DFT results

Within MACE-MPA-0 (machine-learned potential), Sc₄PAsBi₂ (P2/m) (at 1 GPa) (remark: without LO-TO splitting) is found to have a highest zone-center phonon of 312 cm⁻¹.